* interstitial Ag in organosilicate glass (SiCOH) with a methyl-to-Si ratio of 1, charge state +2, EF at midgap, averaged over the lowest-energy site of each cell: PBEsol on r²SCAN geometries (remark: not checked against measurements; the glass is a bond-switching model; charge or spin leaves the guest in some cells) solution energy relative to bulk Ag 6.31 eV, solution energy with a gas-phase Ag atom as reference 3.22 eV
* HfC (space group Fm-3m), Co on C's site: RPBE on r²SCAN geometries (remark: not checked against measurements) defect formation energy of dissolved Co, carbon chemical potential from diamond, Co from its bulk 4.69 eV